DFT results

GGA-PBEsol run on tetragonal As1 Fe4 P1 (P4mm), (001) in-plane biaxial strain of -1.2% finished: net moment = 0.0 μB/atom
r²SCAN+rVV10 run on tetragonal Fe1 Mn1 Pt2 (I-4m2) finished: net moment = 0.1 μB/atom
BLYP run on cubic Cr2 Mg1 O4 (Fd-3m), ε_[111] = -2.4%, uniaxial (remark: not the ground state) finished: net moment = 0.9 μB/atom
HSEsol run on hexagonal Cr1 Se1 (P6_3/mmc) finished: net moment = 0.0 μB/atom
GGA-PBE run on rhombohedral Mn6 Nb4 Ni1 Ta2 (R-3m) finished: net moment = 0.0 μB/atom
GGA-PBEsol run on tetragonal Nb1 O6 Pb2 Ti1 (P4/mmm) finished: net moment = 0.0 μB/atom
LDA run on trigonal Mo1 Re1 Se3 Te1 (P3m1) finished: net moment = 0.0 μB/atom
GGA-PBE run on hexagonal Fe2 Mo1 (P6_3/mmc) (remark: doubtful) finished: net moment = 0.4 μB/atom
r²SCAN run on orthorhombic O8 Ti1 V2 Zr1 (C222), ε_[100] = -1.5%, uniaxial finished: net moment = 0.2 μB/atom
GGA-PBEsol run on tetragonal Al2 Co1 Ti1 (I4/mmm) finished: net moment = 0.3 μB/atom
WC run on monoclinic Br2 Mn1 (C2/m), under an applied pressure of 4.5 GPa finished: net moment = 0.0 μB/atom
GGA-PBEsol run on B1 HoN finished: net moment = 2.0 μB/atom; vs measured: saturation moment per atom 4.6 μB (0 K)
GGA-PBE run on orthorhombic Co1 Pd1 Pt1 Zn1 (Pmm2), +2% (100) biaxial strain, out-of-plane dimension fixed finished: net moment = 0.6 μB/atom
GGA-PBEsol run on hexagonal Mn1 Se1 (P6_3/mmc), (11-20) in-plane biaxial strain of +2.4% (remark: not the ground state) finished: net moment = 2.0 μB/atom
GGA-PBE run on MnFeNi2P2 (Pmn21), +2% uniaxial strain along [100] finished: net moment = 0.5 μB/atom
GGA-PBE run on Fe2Ni5 (C2/m) finished: net moment = 1.2 μB/atom
GGA-PBE run on rhombohedral Co2 Ir1 Ni1 (R-3m), in the FeCo2Ni lattice (remark: doubtful) finished: net moment = 1.0 μB/atom
r²SCAN run on BaFeF5 (P212121) finished: net moment = 0.0 μB/atom
GGA-PBEsol run on tetragonal Hf1 Mn1 O6 Sr2 (P4/mmm), ε = +4.5% along [100], all other strain components zero (remark: not the ground state) finished: net moment = 0.3 μB/atom
MS2 run on orthorhombic Fe2 Mn1 (Cmmm), (001) in-plane biaxial strain of +1.5% finished: net moment = 1.7 μB/atom
GGA-PBE run on orthorhombic As1 Co1 Ti1 (Pnma) finished: net moment = 0.0 μB/atom
LDA run on Se2 Te2 V1 Zr1, nanosheet (remark: doubtful) finished: net moment = 0.1 μB/atom
rev-vdW-DF2 run on monoclinic Fe1 Nb1 Se4 (P2/m), under an applied pressure of 3 GPa finished: net moment = 0.1 μB/atom
r²SCAN run on trigonal Co1 Cr1 Se1 Te1 (P3m1) finished: net moment = 1.3 μB/atom
GGA-PBEsol run on cubic B12 Gd1 (Fm-3m), ε_[110] = +2%, uniaxial finished: net moment = 0.5 μB/atom
GGA-PBE run on tetragonal As2 Ba1 Cr2 (I4/mmm) finished: net moment = 0.0 μB/atom
mBJ run on rutile-type NiF2 finished: net moment = 0.0 μB/atom
GGA-PBEsol run on tetragonal Mn2 Ni1 Zn1 (P4/mmm), ε_[100] = -1%, uniaxial finished: net moment = 1.9 μB/atom
GGA-PBE run on tetragonal Cu1 Fe1 Li2 O4 (I-4m2) finished: net moment = 0.5 μB/atom
HSE run on NaVOH3 (P-1) (remark: not the ground state) finished: net moment = 0.2 μB/atom
GGA-PBE run on Sr2ZrIrO6 (P4/mmm) (remark: doubtful) finished: net moment = 0.1 μB/atom
LDA run on h-YFeO3 (P6_3/mmc) (remark: not the ground state) finished: net moment = 0.6 μB/atom